Simulation summary

Crystal; Symmetry; System; Functional; Remark; Result
(10-14) MgCl2 surface; -; top Mg atom (originally bonded to 5 Cl) carrying 2 CNCH3, cell area 1.56 nm²; r2SCAN+rVV10; a state may be metastable; "Bader charge on Mg 1.74 e; Q_Bader(ligands, total) 0.00 e; Δz of the Mg atom (positive outward) 0.29 angstrom; shortest Mg–surface bond length 2.42 angstrom; number of surface bonds retained by the Mg atom 4"
ZrSiO4; I41/amd; interstitial Mg; r2SCAN; this charge state isn't settled; net atomic charge of Mg from Bader analysis, defect charge state -1 1.73 e